Calculated properties

When one impact of a neutral 15 eV He atom on clean W(100) (incident along the normal, on a line that passes 1.29 Å from W at the top and 1.64 Å from W at the top, slab at 0 K) is calculated with r2SCAN molecular dynamics (remark: not checked against measurements; one trajectory, not a mean), the reflected He kinetic energy is 11.54 eV, the E_f/Ei of the scattered He is 76.9 %, the He reflection angle (from the surface normal) is 38 deg and the angular deflection of the scattered helium from its initial direction is 142 deg.